DFT results

formula	symmetry	system	theory	result
Ni2Si2Sr	I4/mmm	-2.4% equibiaxial strain in (001)	DFT-r2SCAN	density of states N(E) averaged over approximately E_F ± 0.2 eV 0.552 states/eV per atom; strain energy per atom 10.72 meV per atom; mean in-plane stress σ_∥ (positive = tensile) -4.260 GPa
AsLaMoN	P4/nmm	in the unit cell of LaRuNAs	DFT-PBEsol	density of states N(E) averaged over approximately E_F ± 0.2 eV 0.600 states/eV per atom
AlCInTi2	P4/mmm	-	DFT-HSE06	density of states N(E) averaged over approximately E_F ± 0.2 eV 0.531 states/eV per atom
S2Te2WZr	P3m1	at 4 GPa	rVV10	density of states N(E) averaged over approximately E_F ± 0.2 eV 0.508 states/eV per atom